[DFT-PBEsol] Ti5Si3 [P6_3/mcm], N(i) center (remark: not checked against measurements): relative formation energy of N (most stable site = 0) under extreme Ti-rich conditions, at which a native defect forms at no energy cost = 0.00 eV, relative formation energy of N (most stable site = 0) under extreme Si-rich conditions, at which a native defect forms at no energy cost = 0.00 eV, formation energy above that of the most favorable N site, for chemical potentials at the middle of their allowed range = 0.00 eV
[DFT-r2SCAN] AlHf [Cmcm], off-center substitutional N at the Al site (remark: not checked against measurements): relative formation energy of N (most stable site = 0) under extreme Hf-rich conditions, at which a native defect forms at no energy cost = 1.28 eV, relative formation energy of N (most stable site = 0) under extreme Al-rich conditions, at which a native defect forms at no energy cost = 2.61 eV, formation energy above that of the most favorable N site, for chemical potentials at the middle of their allowed range = 1.94 eV
[DFT-PBEsol] YSi [Cmcm], off-center substitutional N at the Si site (remark: not checked against measurements): relative formation energy of N (most stable site = 0) under extreme Y-rich conditions, at which a native defect forms at no energy cost = 0.00 eV, relative formation energy of N (most stable site = 0) under extreme Si-rich conditions, at which a native defect forms at no energy cost = 3.03 eV, formation energy above that of the most favorable N site, for chemical potentials at the middle of their allowed range = 1.23 eV
[DFT-r2SCAN] Au [Fm-3m], off-center substitutional N at the Au site (remark: not checked against measurements): ΔEf relative to the most stable N site = 0.38 eV